Calculated properties

formula; case; functional; remark; ΔBE(Zr 3d5/2) vs. the substrate peak [eV]; initial-state Zr 3d5/2 chemical shift referenced to the substrate signal [eV]; Zr 3d5/2 XPS shift due to final-state effects, measured from the substrate's own peak [eV]
hydroxylated (-111) surface of monoclinic ZrO2 with 4.5 bridging OH groups per nm²; "surface Zr atom (bonded to 6 O, and to O of the adsorbate; 1.2 Å below the adsorbate-free surface's top heavy atom) beside the adsorbed product of the step (O)2Zr(NEtMe)2* + H2O → (O)2Zr(NEtMe)(OH)* + HNEtMe (earlier: Zr(NEtMe)4 binds at O-H and loses NEtMe as HNEtMe, then the grafted group loses NEtMe as HNEtMe to another O-H), adsorbed at a surface density of 0.75 × 10¹⁴ per cm²"; r2SCAN ΔSCF on r2SCAN+rVV10 geometries; "its lab check passed, but had no case like this; the product may have lower forms; less sure for a transition metal in a compound"; 0.29; 0.24; 0.05